DFT results

We ran HSE06 on SnPbCl4 in P-1 and found that its theoretical bandgap energy is 3.80 eV.

When SnHfS4 in C2/c is calculated with rVV10, the E_form is -1.04 eV per atom.